Bi3Sb3S2Te7 in P1, sheet, 1 layer
functional: r2SCAN+D4
remark: doubtful
E_vac − E_CBM: 4.15 eV

monocalcium aluminate in P21/m, titanium dopant on a calcium site, 1 in 4
functional: HSE06
calculated largest energy gap near the Fermi level: 3.361 eV
calculated ε(lowest unoccupied) − ε(highest occupied): 3.361 eV
total spin moment per cell: 2 μ_B
maximum local spin moment: 1.554 μ_B

NiCu3Pt3Co in C2
functional: PBEsol
remark: doubtful: it relaxed to a cell whose proportions differ from the given one's by over 8%
total magnetic moment per atom: 0.37 Bohr magnetons per atom

AuMn2C in R-3m, (11-20) face, 5.8 Å film
functional: HSE06
calculated band gap: 0.00 eV